Computed values

PtPd4Te (C2/m) | PBEsol | near-Fermi-level density of states (DOS, window half-width ≈ 0.4 eV): 0.840 states/eV per atom | Hill shear modulus: 34.82 GPa | isotropic Young's modulus in the Voigt–Reuss–Hill (VRH) scheme: 98.41 GPa | frequency of the highest optical mode at Γ in the computed cell: 199.1 1/cm | Poisson's ratio (Voigt–Reuss–Hill average): 0.413 | longitudinal sound velocity vl (polycrystalline): 4.211 km s⁻¹
GaCuAuSc (F-43m), palladium at the copper position, 1 of 8 replaced | PBEsol | near-Fermi-level density of states (DOS, window half-width ≈ 0.4 eV): 0.386 states/eV per atom
Ba3Ga4Si2 (C2/m) | HSEsol | near-Fermi-level density of states (DOS, window half-width ≈ 0.4 eV): 0.359 states/eV per atom
Cu7Ni (P2/m), neutral vacant nickel site, supercell size: 32 atoms | N12 | near-Fermi-level density of states (DOS, window half-width ≈ 0.4 eV): 0.385 states/eV per atom
Zr3C2Sn (P63/mmc), Hf substituting for Zr (3-fold site), 1 in 18 | HISS | near-Fermi-level density of states (DOS, window half-width ≈ 0.4 eV): 0.218 states/eV per atom
TaTi3Ge2Si6 (C222), neutral vacant titanium site (next to 4 Ge and 6 Si), supercell size: 48 atoms | r2SCAN+D3(BJ)-ATM+SOC | near-Fermi-level density of states (DOS, window half-width ≈ 0.4 eV): 0.284 states/eV per atom
Al4NiCe (Cmcm) | HSEsol+SOC (remark: doubtful: the average over energy may be far from the value at the Fermi level itself, and can even change the other way) | near-Fermi-level density of states (DOS, window half-width ≈ 0.4 eV): 0.504 states/eV per atom
InIr2Sc (P4/mmm), neutral vacant indium site, supercell size: 32 atoms | MVS | near-Fermi-level density of states (DOS, window half-width ≈ 0.4 eV): 0.346 states/eV per atom
CaPd2GeSi (P4/nmm), neutral Ge-on-Pd antisite (4-fold site), 40-atom cell | SG4 | near-Fermi-level density of states (DOS, window half-width ≈ 0.4 eV): 0.438 states/eV per atom
InAg5 (P-62m) | r2SCAN | near-Fermi-level density of states (DOS, window half-width ≈ 0.4 eV): 0.269 states/eV per atom
PtZr4Si (P4/mcc), tantalum at the zirconium position, 12.5% Ta doping | vdW-DF3-opt2 | near-Fermi-level density of states (DOS, window half-width ≈ 0.4 eV): 0.921 states/eV per atom
TaHfB4 (P6/mmm), zirconium at the hafnium position, 1 of 4 replaced | r2SCAN (remark: doubtful) | near-Fermi-level density of states (DOS, window half-width ≈ 0.4 eV): 0.230 states/eV per atom
Ni3SrSi2 (P63/mmc), neutral vacant silicon site, supercell size: 36 atoms | HSE06 | near-Fermi-level density of states (DOS, window half-width ≈ 0.4 eV): 0.362 states/eV per atom
TiHf5N6 (R32), zirconium at the hafnium position (site 1 of 2), 1 of 20 replaced | r2SCAN | near-Fermi-level density of states (DOS, window half-width ≈ 0.4 eV): 0.271 states/eV per atom
Al7Ag2Mg3 (R-3m), tin at the aluminum position (7-fold site), 1 of 28 replaced | PBEsol (remark: doubtful) | near-Fermi-level density of states (DOS, window half-width ≈ 0.4 eV): 0.341 states/eV per atom
PtSn2 (P21/c) | r2SCAN-L | near-Fermi-level density of states (DOS, window half-width ≈ 0.4 eV): 0.429 states/eV per atom
PdNiPt4Ir6 (P-1) | r2SCAN+rVV10 | near-Fermi-level density of states (DOS, window half-width ≈ 0.4 eV): 1.211 states/eV per atom | energy relative to the composition-weighted average of Ir3Pt2Ni and Ir3Pt2Pd in their C2/m forms: 2.983 meV/atom
A15 Nb3Al (Pm-3n), Li substituting for Al, 25% Li | OFR2 | near-Fermi-level density of states (DOS, window half-width ≈ 0.4 eV): 1.267 states/eV per atom
MAX-phase GaTa2C, cobalt at the tantalum position, 1 of 16 replaced | v2-sregTM | near-Fermi-level density of states (DOS, window half-width ≈ 0.4 eV): 0.393 states/eV per atom
C15 Rh2La (Fd-3m), silver at the rhodium position, 1 of 16 replaced | PBEsol (remark: doubtful: the average over energy may be far from the value at the Fermi level itself, and can even change the other way) | near-Fermi-level density of states (DOS, window half-width ≈ 0.4 eV): 0.613 states/eV per atom
D022 InPd3 | WC | near-Fermi-level density of states (DOS, window half-width ≈ 0.4 eV): 0.553 states/eV per atom
SnCuPd4 (C2/m), neutral vacant palladium site (next to 2 Cu, 7 Pd and 3 Sn), supercell size: 36 atoms | r2SCAN | near-Fermi-level density of states (DOS, window half-width ≈ 0.4 eV): 0.419 states/eV per atom
AlCu3S4 (I-42m), neutral vacant copper site (site 2 of 2), supercell size: 40 atoms | PBEsol | near-Fermi-level density of states (DOS, window half-width ≈ 0.4 eV): 0.632 states/eV per atom
Ru (ruthenium metal) | LDA | near-Fermi-level density of states (DOS, window half-width ≈ 0.4 eV): 0.784 states/eV per atom